Simulation summary

crystal  system  functional  remark  reaction energy at infinite separation of the adsorbed species [eV]
the reaction Si3H8* → SiH3SiH2* + SiH3* on Ru/Si-terminated CsCl-type RuSi(110) precovered with 2.1 tmm per nm²  0.97 nm² cell, tmm: trimethylenemethane  optB88-vdW//rev-vdW-DF2  not checked against measurements; an adsorbate has partly split; it may split as it lands; a bond is so stretched that an adsorbate may be little more than its pieces  -0.51
SiH3CH3* → SiH2CH3* + H* on Cl-precovered Ni/Si-terminated NiSi(111) (6.9 Cl/nm²)  simulation cell of 1.16 nm² in the surface plane  optB88-vdW//rev-vdW-DF2  not checked against measurements; the layer rearranges into a higher form than its reference, and a lower one may exist  -0.11